DFT results

Within r2SCAN on r2SCAN+rVV10 geometries, one Ne atom in amorphous GeSe2 (remark: not checked against measurements; a learned potential made the glass; in some cells the top is approximate, as no saddle converged) is found to have an energy barrier for permeation from the gas phase to the highest saddle point on the most favourable path through the glass, median across 5 simulation cells of 0.40 eV and an activation energy for diffusion, from the most stable site to the top of the easiest path through the glass (median of 5 cells) of 0.45 eV.
One N2 molecule in glassy LaAlO$_3$ (bottleneck of one cell, d(center–nearest atom) = 1.47 Å in the unperturbed host, guest–host d$_{min}$ = 2.46 Å for N···O) was studied in rev-vdW-DF2 on r2SCAN+rVV10 geometries (remark: not checked against measurements; a learned potential made the glass; bonds of the glass change; the gas only turns or shifts at the saddle; one of the path's saddles is unconfirmed, so the barrier may be too low; a lower path may be missing), where its permeation energy barrier ΔE$_{perm}$ (top of the easiest pathway through the glass, with the free gas as zero) equals 2.81 eV and its diffusion activation energy E$_D$ (maximum along the most favourable pathway through the glass, measured from the most stable site) equals 2.12 eV.
Within r2SCAN+rVV10, one H2 molecule in glassy As$_2$Se$_3$ (bottleneck of one cell, d(center–nearest atom) = 2.31 Å in the unperturbed host, guest–host d$_{min}$ = 2.45 Å for H···Se) (remark: not checked against measurements; a learned potential made the glass; a lower path may be missing) is found to have a permeation energy barrier ΔE$_{perm}$ (top of the easiest pathway through the glass, with the free gas as zero) of 0.52 eV, a diffusion activation energy E$_D$ (maximum along the most favourable pathway through the glass, measured from the most stable site) of 0.59 eV and a ZPE-corrected minus uncorrected permeation barrier of 0.09 eV.
One Kr atom in amorphous Zr2Al2O7 (at one cell's bottleneck, in a ring of 2 Al, 3 Zr and 5 O atoms, centred 1.44 Å from the nearest atom of the undisturbed glass, closest contact Kr to O 2.47 Å) was studied in PBE0-D3(BJ) on r2SCAN+rVV10 geometries (remark: not checked against measurements; a learned potential made the glass; bonds of the glass change; a lower path may be missing), where its permeation energy barrier ΔE$_{perm}$ (top of the easiest pathway through the glass, with the free gas as zero) equals 6.98 eV and its diffusion activation energy E$_D$ (maximum along the most favourable pathway through the glass, measured from the most stable site) equals 4.59 eV.